Calculated properties

Formula & Space group & System & Theory & Remark & Result \\
\hline
Ge dangling bond backed by two Si and one Ge near the interface of SiO$_{2}$ on relaxed Si$_{0.25}$Ge$_{0.75}$(001) & - & 0.9 Å into the Si0.25Ge0.75 from interface 1, total charge +1, reaction: Ge-H + H in a bond of the channel → bare Ge + H2 & HSE06 + transition-state theory with a kT/h prefactor & one path at one site in one model; this method missed its lab check & log10 of the zero-point-corrected forward rate per second (at 125 °C) 0.5; log10 of the zero-point-corrected forward rate per second (at 400 °C) 5.8; log10 of the zero-point-corrected reverse rate per second (at 125 °C) 8.4; log10 of the zero-point-corrected reverse rate per second (at 400 °C) 10.5 \\
rutile titania & - & interstitial nickel (Ni$_\text{i}$) & HSE06 hybrid DFT & a lower state may be missing; not converged with the cell's size; less sure for a partly filled d or f shell; a charge may not be stable; the host's gap is unsure; this method missed its lab check & transition level above valence band (+2/+1) 3.36 eV; transition level below conduction band (+2/+1) 0.04 eV; transition level above valence band (+1/0) 3.39 eV; transition level below conduction band (+1/0) 0.02 eV \\
electron-attachment-induced NH$_{2}$ loss from gas-phase TaCl$_{3}$(NH$_{2}$) giving TaCl$_{3}$⁻ & - & - & PBE0-D3(BJ)//ωB97X-D3(BJ) & not checked against measurements; a ground state's spin is unsure & thermochemical threshold energy at 0 K 2.67 eV \\
TiN(111) covered by 2/3 ML O + 1/3 ML OH, both on the N sites that continue the bulk lattice & - & Cl atom (bonded to B; accepting an H bond from O; one of 3 alike) of intact adsorbed BCl3, adsorption density 1.08 nm⁻² & r2SCAN+rVV10 & an idealized termination & bond length Cl-B 1.88 Å; hydrogen-bond length from H to its acceptor (accepted from O) 1.98 Å; height above the adsorbate-free surface's top heavy atom 2.4 Å \\
single W adatom at an A step (with a square microfacet) of Ru(0001) & - & - & transition-state theory on r2SCAN+rVV10 with PBEsol's prefactor & this method missed its lab check on barriers; the adatom is metastable, as it's lower once it enters or rearranges the surface; the slab's magnetism may be an artefact & rate per path of hopping on the terrace (25 °C) 58 s⁻¹; rate per path of hopping on the terrace (100 °C) 7900 s⁻¹; rate per path of hopping on the terrace (250 °C) 2.1e+06 s⁻¹; rate per path of hopping on the terrace (400 °C) 4.7e+07 s⁻¹ \\
wurtzite GaN with Mg on 4.17% of the cation sites and Nb on 2.08% of the cation sites & - & stress-free, one quasi-random Ga45Mg2NbN48 cell & DFT (PBEsol) & not checked against measurements & lattice constant a 3.196 Å; lattice constant c 5.194 Å \\
gas-phase dissociative electron attachment e⁻ + SiPhF2 → SiPhF + F⁻ & - & - & PBE0-D3(BJ)//ωB97X-D3(BJ) & not checked against measurements & thermochemical threshold energy at 0 K 1.84 eV \\
non-crystalline HfOF$_{2}$ & - & ligand transfer F* + Hhfac → hfac* + HF, which hands hfac to a top Hf atom (originally bonded to 6 F), surface unit cell of 1.39 nm² & transition-state theory on HSE06-D3(BJ)//r2SCAN+rVV10 & r2SCAN+rVV10 missed its lab check on barriers; a higher saddle may lie on the way; one site of one small amorphous model; the barrier may be largely the molecule's release from another site; the products lie above the transition state & log10 of the rate constant of crossing the barrier in s⁻¹ (from the adsorbed state, 150 °C) -4.1; log10 of the rate constant of crossing the barrier in s⁻¹ (from the adsorbed state, 250 °C) -1.0; log10 of the rate constant of crossing the barrier in s⁻¹ (from the adsorbed state, 350 °C) 1.2 \\
gaseous In(SiH3) & - & name: (silyl)indium & r2SCAN-D4//ωB97X-D3(BJ) & not checked against measurements & vertical ionization energy 7.36 eV; adiabatic ionization energy 7.08 eV; vertical electron affinity 0.80 eV; adiabatic electron affinity 0.88 eV; anion vertical detachment energy 0.90 eV \\
dissociative attachment process e + NiI(NH$_{2}$) → I + Ni(NH$_{2}$)⁻ in the gas phase & - & - & CCSD(T)//ωB97X-D3(BJ) & not checked against measurements; a ground state's spin is unsure; an electronic state is unsure & thermochemical threshold energy at 0 K 2.25 eV \\
β-Si$_{3}$N$_{4}$ (0001) facet functionalized with NH$_{2}$ at 6.0/nm² and NH at 6.0/nm² & - & Al atom (in C3H9AlNO; bonded to O and N, and to 3 N of the surface) of the adsorbed product of the step N-AlMe(OiPr)* + NH3 → N-Al(NH2)(OiPr)* + CH4 (earlier: AlMe2(OiPr) monomer binds at N-H and loses Me as CH4), adsorption density 0.67 nm⁻² & PBEsol ΔSCF on r2SCAN+rVV10 geometries & not checked against measurements; the product may have lower forms & core-level Al 2p3/2 binding-energy shift (relative to Al bonded to O and 2 C in gaseous AlMe2(OiPr)) -2.08 eV \\
ordered Hf$_{0.5}$Zr$_{0.5}$O$_{2}$ & Pc, no. 7 & aluminum–nitrogen complex (Al$_\text{Zr}$–N$_\text{O}$), chemically ordered alloy, most stable configuration at every charge state & HSE06 hybrid DFT & the supercell may bias an open shell's anisotropy; not checked against measurements & lowest principal value of the elastic dipole (positive if it expands the crystal) (charge +1, Fermi level at the valence band top) -0.1 eV; middle principal value of the elastic dipole (positive if it expands the crystal) (charge +1, Fermi level at the valence band top) 1.4 eV; highest principal value of the elastic dipole (positive if it expands the crystal) (charge +1, Fermi level at the valence band top) 3.9 eV \\
tungstenite (tungsten disulphide) & P6$_{3}$/mmc, no. 194 & phosphorus substitutional on tungsten (P$_\text{W}$) & HSE06 hybrid DFT & this method missed its lab check & transition level above valence band (0/-1) 0.31 eV; transition level below conduction band (0/-1) 1.28 eV \\
NaTl & Cmcm & r2SCAN structure, axes c < b < a & r2SCAN + SOC + Boltzmann transport with a constant mean free path & the same calculation in r2SCAN missed its lab check; a component's sign depends on the scattering that is assumed; so anisotropic that a polycrystal's value can lie far from the mean & ordinary weak-field Hall coefficient at 295 K (negative if electron-like) (field along a) 6.64 ×10⁻¹⁰ m³/C; ordinary weak-field Hall coefficient at 295 K (negative if electron-like) (field along b) -4.79 ×10⁻¹⁰ m³/C; ordinary weak-field Hall coefficient at 295 K (negative if electron-like) (field along c) 2.18 ×10⁻¹⁰ m³/C; ordinary weak-field Hall coefficient at 295 K (negative if electron-like) (averaged over directions) 1.34 ×10⁻¹⁰ m³/C \\
the gas-phase reaction Al(C2H5)2(CH3O) → Al(C2H5)(CH3O)(CH2) + CH3 & - & - & CCSD(T)//PBE0-D3(BJ) & not checked against measurements & reaction enthalpy at 298 K 338.6 kJ/mol \\
copper & Fm$\bar{3}$m, no. 225 & substitutional Cl-Cl pair on Cu sites, 108 atoms in the defect-free supercell & RPBE on rescaled r2SCAN geometries & not checked against measurements; the two sharing one site, which wasn't tried, may be lower; the interaction reaches far, so further shells and periodic images may matter; only an order of magnitude, with no vibrational entropy & log10 of the equilibrium pairing constant (the pairs' concentration over the product of the lone atoms', all per host atom, in dilute solution at 100 °C) 8.2; log10 of the equilibrium pairing constant (the pairs' concentration over the product of the lone atoms', all per host atom, in dilute solution at 400 °C) 4.9 \\
gas-phase reaction ZnH(OEt) → Zn + EtOH & - & - & CCSD(T)//PBE0-D3(BJ) & not checked against measurements & reaction enthalpy at 298 K 35.6 kJ/mol \\
gas-phase reaction WCl5(NEt2) → WCl5 + NEt2 & - & - & CCSD(T)//PBE0-D3(BJ) & not checked against measurements; spin-orbit coupling is treated only roughly & bond dissociation enthalpy at 298 K 220.7 kJ/mol \\
tetragonal zirconium trialuminide & I4/mmm, No. 139 & Cl on the Al site, Al(4d) site in the D0_23 phase & r2SCAN meta-GGA & - & relaxation volume (200-site supercell) 7.3 Å³; distance from the defect atom to the nearest Al atom 2.72 Å; displacement of the Cl defect atom from the center of its site 0.47 Å; Bader charge of the Cl defect atom -0.96 e \\
Σ3 (110) twist grain boundary in fcc Ir & - & - & DFT (PBEsol) & the same calculation in r2SCAN missed its lab check & grain boundary energy 1.432 J/m² \\
alpha-quartz SiO2 & P3221 & vacancy of O, charge +1, spin 1/2, about C1 symmetry, nucleus: O with 2 Si at 1.61 Å, 4.2 Å from the atom with the most spin, mean of 2 alike & HSE06 hybrid DFT & this charge is never the stable one & isotropic ¹⁷O hyperfine coupling a -3.59 MHz; axial ¹⁷O hyperfine coupling b (A∥ = a + 2b) -0.36 MHz; quadrupole coupling eQVzz/h of ¹⁷O -5.37 MHz; field-gradient asymmetry η 0.21; net spin on the atom (in its Voronoi cell) 0.002 electrons; net p spin on the atom (in its PAW sphere) 0.001 electrons \\
aqueous half-reaction [Co(HO2)(H2O)5]²⁺ + e⁻ ⇌ [Co(HO2)(H2O)5]⁺ & - & ligand, in any protonation state: peroxide & ωB97M-V/SMD//B3LYP-D4 with 12 explicit outer waters & the method's mean absolute error on like measurements is 0.19 V; a ligand is largely a radical, so the oxidation state is only formal & standard reduction potential vs SHE 1.13 V \\
the gas-phase reaction Al(CH3CH(CH2)CH3)3 → Al(CH3CH(CH2)CH3) + CH3CH(CH3)CH2CH2CH(CH3)CH3 & - & - & optB88-vdW//PBE0-D3(BJ) & not checked against measurements & reaction enthalpy at 298 K 132.9 kJ/mol \\
bixbyite In2O3 & Ia-3 & interstitial Pd & DD-RSH-CAM & a lower state may be missing; a charge may not be stable; this method missed its lab check on levels & zero phonon line (electron capture at charge +3) 2.34 eV; relaxation energy (electron capture at charge +3) 1.42 eV; mean phonon energy (electron capture at charge +3) 63 meV; lower bound on the Huang Rhys factor (electron capture at charge +3) 22.5; classical barrier to nonradiative capture (electron capture at charge +3) 0.15 eV; emission peak if radiative (electron capture at charge +3) 0.92 eV \\